Calculated properties

Task: estimate the r²SCAN with HSE06 band edges result for Na(K) in KNaSmTaO5 (P4/nmm).
Answer: unpaired-electron count n_unp at a net charge of +1 1 and unpaired-electron count n_unp at a net charge of 0 0.00

Task: estimate the r2SCAN result for a (100)-oriented VCoP surface (Pnma) (V termination above Co).
Answer: isotropic surface stress f (tensile positive) 0.0 N/m

Task: estimate the r²SCAN with HSE06 band edges result for I(Te) in Nb3Sb2Te5 (I-43m) (Wyckoff 12d, x = 0.25, y = 0.5, z = 0).
Answer: transition level ε(+/0) measured from the VBM 1.24 eV and transition level ε(+/0) measured down from the CBM 0.01 eV

Q: What does r²SCAN with HSE06 band edges give for Cu vacancy in HoCuS2 (Pnma) (in the growth that favours it most)?
A: The energy of formation for net charge 0 with the electron chemical potential at the VBM is 1.07 eV and the energy of formation for net charge -1 with the electron chemical potential at the VBM is 1.12 eV.

Q: What does r²SCAN with HSE06 band edges give for La(Ca) in ordered CaGe0.5Si0.5N2 (I-4) (Wyckoff position 2a (0, 0, 0)) (remark: further charges may be stable)?
A: The 300 K emission peak width (FWHM) for capture of a VBM hole by the -3 charge state is 0.59 eV.

Task: estimate the r²SCAN+rVV10 result for C14H24N6Rb2 (P-1).
Answer: center-to-center distance between adjacent layers in the bulk 9.13 angstrom and minimum interlayer atom–atom distance 2.27 angstrom

Task: estimate the r2SCAN result for the (10-12) surface of BaSrZn2Sn2 (P-3m1) (ending in Sn over Zn).
Answer: outward shift δz of outer Sn atoms with respect to mid-slab -0.07 angstrom

Q: What does r2SCAN give for a (100)-oriented La2Y3Pd2 surface (C2/m) (a half-occupied layer of Y termination above Y and LaPd)?
A: The isotropic surface stress f (tensile positive) is 0.4 N/m.

Q: What does r2SCAN give for a (001)-oriented AgB4O6F surface (C2) (O termination above BO, from the bulk band edges)?
A: The ionisation energy is 6.29 eV.

Task: estimate the HSE06 result for the (11-20) surface of ZrNb3O6 (R-3) (ending in O over O, NbO and NbO, from the bulk band edges).
Answer: ionisation energy 5.55 eV

Q: What does r²SCAN with HSE06 band edges give for Va(Sn) in ordered BeSn0.5Ge0.5P2 (I-4)?
A: The transition level ε(+/0) measured from the VBM is 0.49 eV and the transition level ε(+/0) measured down from the CBM is 1.14 eV.

Q: What does r2SCAN give for a (10-2)-oriented Ba4Bi2O9 surface (P-1) (O termination above Ba2Bi4O8 and, on the other side, O termination above 2 O)?
A: The γ_avg is 0.69 J/m^2, the occupied surface-state energy relative to the VBM is 0.89 eV, the E_CBM − ESS (lowest unoccupied surface state) is 0.28 eV and the mean surface stress (fxx + fyy)/2 (tension positive) is 0.7 N/m.

Q: What does r²SCAN with HSE06 band edges give for Ge(Bi) in eulytine-type bismuth orthogermanate (under the most favorable growth conditions for the defect)?
A: The defect formation energy E^f for a mid-gap Fermi level is 1.71 eV.

Q: What does HSE06 give for the (100) surface of Tl2Te3 (C2/c) (ending in Te over Tl, from the bulk band edges)?
A: The CBM depth below vacuum is 4.12 eV.

Q: What does r2SCAN give for a (111)-oriented zirconium dodecaboride surface (Fm-3m) (6 B termination above 3 B)?
A: The workfunction is 6.20 eV.

Q: What does r²SCAN+rVV10 with HSE06 band edges give for F(i) in KF·2H2O (Pmc21) (under the most favorable growth conditions for the defect)?
A: The energy of formation for net charge +1 with the electron chemical potential at the VBM is 1.41 eV, the energy of formation for net charge 0 with the electron chemical potential at the VBM is 2.59 eV and the energy of formation for net charge -1 with the electron chemical potential at the VBM is 4.78 eV.

Task: estimate the r²SCAN with HSE06 band edges result for F(S) in CuMg2InS4 (I-42m) (under the most favorable growth conditions for the defect).
Answer: energy of formation for net charge +1 with the electron chemical potential at the VBM 0.25 eV, energy of formation for net charge 0 with the electron chemical potential at the VBM 1.73 eV and energy of formation for net charge -1 with the electron chemical potential at the VBM 3.52 eV

Task: estimate the HSE06 result for interstitial H in Zn3BeO4 (Pmn21) (remark: further charges may be stable).
Answer: transition level ε(+/-) measured from the VBM 3.34 eV and transition level ε(+/-) measured down from the CBM 0.14 eV

Q: What does r²SCAN+rVV10 give for a dilute Cu solute in rock-salt stannous telluride (Fm-3m) (remark: it replaces Sn)?
A: The dissolution energy at saturation is 0.43 eV and the ΔV is -20.4 Å³ per solute atom.

Task: estimate the HSE06 result for a (110)-oriented ordered Ge0.5Si0.5S2 surface (I-4) (Ge termination above S, from the bulk band edges).
Answer: ionisation energy 6.55 eV

Task: estimate the r²SCAN with HSE06 band edges result for La vacancy in Li5La5Si4N12 (P-4b2) (site 2d at 0 0.5 0.5).
Answer: transition level ε(2-/3-) measured from the VBM 1.26 eV and transition level ε(2-/3-) measured down from the CBM 2.27 eV

Q: What does r²SCAN+rVV10 give for Va(Sb) (q = 0) in Cs6GaSb3 (P21/m) (Wyckoff position 2e at (0.07, 0.25, 0.77), Sb-rich limit)?
A: The unrelaxed defect formation energy is 2.97 eV and the net magnetic moment change Δμ is 1 Bohr magnetons.

Q: What does r²SCAN+rVV10 give for the (11-1) surface of AgInTeSe (Cc) (ending in Ag over Se and, on the other side, ending in Te over In, Te and In)?
A: The γ_avg is 0.42 J/m^2 and the mean surface stress (fxx + fyy)/2 (tension positive) is 0.2 N/m.

Task: estimate the HSE06 result for the (001) surface of SmSF (P4/nmm) (ending in S over Sm, from the bulk band edges) (remark: 4f levels left out).
Answer: CBM depth below vacuum 4.97 eV